Simulation summary

- SrCa2SnBr8 in P2/m: r2SCAN + SOC SOC-induced valence-band spin splitting 0.00 meV, VB spin-splitting coefficient α 0.00 eV Å, SOC-induced conduction-band spin splitting 0.00 meV, spin-splitting parameter α of the conduction band 0.00 eV Å
- monoclinic Ti<sub>4</sub>Y<sub>2</sub>O<sub>11</sub> in C2/c: r2SCAN + SOC SOC-induced valence-band spin splitting 0.00 meV, VB spin-splitting coefficient α 0.00 eV Å, SOC-induced conduction-band spin splitting 0.00 meV, spin-splitting parameter α of the conduction band 0.00 eV Å
- AsSeBr in P21/m: r2SCAN + SOC SOC-induced valence-band spin splitting 0.00 meV, VB spin-splitting coefficient α 0.00 eV Å, SOC-induced conduction-band spin splitting 0.00 meV, spin-splitting parameter α of the conduction band 0.00 eV Å
- CsTl2SbBr6 in R3: r2SCAN + SOC SOC-induced valence-band spin splitting 18 meV, VB spin-splitting coefficient α 0.15 eV Å, SOC-induced conduction-band spin splitting 260 meV
- AgSnO(PO4) in C2/c: r2SCAN + SOC SOC-induced valence-band spin splitting 0.00 meV, VB spin-splitting coefficient α 0.00 eV Å, SOC-induced conduction-band spin splitting 0.00 meV, spin-splitting parameter α of the conduction band 0.00 eV Å
- monoclinic Sn<sub>2</sub>OF<sub>2</sub> in P2<sub>1</sub>/m: r2SCAN + SOC SOC-induced valence-band spin splitting 0.00 meV, VB spin-splitting coefficient α 0.00 eV Å, SOC-induced conduction-band spin splitting 0.00 meV, spin-splitting parameter α of the conduction band 0.00 eV Å
- triclinic Cd<sub>3</sub>O<sub>6</sub>S in P-1: r2SCAN + SOC SOC-induced valence-band spin splitting 0.00 meV, VB spin-splitting coefficient α 0.00 eV Å, SOC-induced conduction-band spin splitting 0.00 meV, spin-splitting parameter α of the conduction band 0.00 eV Å
- orthorhombic PbSr<sub>2</sub> in Pnma: r2SCAN + SOC SOC-induced valence-band spin splitting 0.00 meV, VB spin-splitting coefficient α 0.00 eV Å, SOC-induced conduction-band spin splitting 0.00 meV, spin-splitting parameter α of the conduction band 0.00 eV Å
- orthorhombic AlCa<sub>3</sub>Sb<sub>3</sub> in Cmce: r2SCAN + SOC SOC-induced valence-band spin splitting 0.00 meV, VB spin-splitting coefficient α 0.00 eV Å, SOC-induced conduction-band spin splitting 0.00 meV, spin-splitting parameter α of the conduction band 0.00 eV Å
- triclinic C<sub>12</sub>H<sub>13</sub>N<sub>7</sub>O<sub>3</sub> in P-1: r2SCAN + SOC SOC-induced valence-band spin splitting 0.00 meV, VB spin-splitting coefficient α 0.00 eV Å, SOC-induced conduction-band spin splitting 0.00 meV, spin-splitting parameter α of the conduction band 0.00 eV Å
- monoclinic Nb<sub>9</sub>O<sub>25</sub>As in C2: r2SCAN + SOC SOC-induced valence-band spin splitting 2 meV, SOC-induced conduction-band spin splitting 0.00 meV
- monoclinic LiSiF<sub>5</sub> in C2/c: r2SCAN + SOC SOC-induced valence-band spin splitting 0.00 meV, VB spin-splitting coefficient α 0.00 eV Å, SOC-induced conduction-band spin splitting 0.00 meV, spin-splitting parameter α of the conduction band 0.00 eV Å
- orthorhombic magnesium germanium nitride: r2SCAN + SOC SOC-induced valence-band spin splitting 1 meV, SOC-induced conduction-band spin splitting 0.00 meV
- orthorhombic cesium tin fluoride in Pnma: r2SCAN + SOC SOC-induced valence-band spin splitting 0.00 meV, VB spin-splitting coefficient α 0.00 eV Å, SOC-induced conduction-band spin splitting 0.00 meV, spin-splitting parameter α of the conduction band 0.00 eV Å
- orthorhombic Al<sub>4</sub>ZnS<sub>7</sub> in Pmn2<sub>1</sub>: r2SCAN + SOC SOC-induced valence-band spin splitting 0.00 meV, SOC-induced conduction-band spin splitting 0.00 meV
- La2SiCl2 in R-3m: r2SCAN + SOC SOC-induced valence-band spin splitting 0.00 meV, VB spin-splitting coefficient α 0.00 eV Å, SOC-induced conduction-band spin splitting 0.00 meV, spin-splitting parameter α of the conduction band 0.00 eV Å
- K1 P1 S1 Se2 in Immm, No. 71: r2SCAN + SOC SOC-induced valence-band spin splitting 0.00 meV, VB spin-splitting coefficient α 0.00 eV Å, SOC-induced conduction-band spin splitting 0.00 meV, spin-splitting parameter α of the conduction band 0.00 eV Å
- triclinic MoO<sub>3</sub>Cl in P1: r2SCAN + SOC SOC-induced valence-band spin splitting 0.00 meV, SOC-induced conduction-band spin splitting 0.00 meV
- hexagonal KPb<sub>2</sub>C<sub>2</sub>O<sub>6</sub>F in P6<sub>3</sub>/mmc: r2SCAN + SOC SOC-induced valence-band spin splitting 0.00 meV, VB spin-splitting coefficient α 0.00 eV Å, SOC-induced conduction-band spin splitting 0.00 meV, spin-splitting parameter α of the conduction band 0.00 eV Å
- monoclinic lead titanate in C2/c: r2SCAN + SOC SOC-induced valence-band spin splitting 0.00 meV, VB spin-splitting coefficient α 0.00 eV Å, SOC-induced conduction-band spin splitting 0.00 meV, spin-splitting parameter α of the conduction band 0.00 eV Å
- PbSnCl4 in P21/c: r2SCAN + SOC SOC-induced valence-band spin splitting 0.00 meV, VB spin-splitting coefficient α 0.00 eV Å, SOC-induced conduction-band spin splitting 0.00 meV, spin-splitting parameter α of the conduction band 0.00 eV Å
- Na6CdI8 in Fm-3m: r2SCAN + SOC SOC-induced valence-band spin splitting 0.00 meV, VB spin-splitting coefficient α 0.00 eV Å, SOC-induced conduction-band spin splitting 0.00 meV, spin-splitting parameter α of the conduction band 0.00 eV Å
- (NH4)2In2B2P4O16(OH)2 in P-1: r2SCAN + SOC SOC-induced valence-band spin splitting 0.00 meV, VB spin-splitting coefficient α 0.00 eV Å, SOC-induced conduction-band spin splitting 0.00 meV, spin-splitting parameter α of the conduction band 0.00 eV Å
- orthorhombic potassium tetrafluorogallate in Cmcm: r2SCAN + SOC SOC-induced valence-band spin splitting 0.00 meV, VB spin-splitting coefficient α 0.00 eV Å, SOC-induced conduction-band spin splitting 0.00 meV, spin-splitting parameter α of the conduction band 0.00 eV Å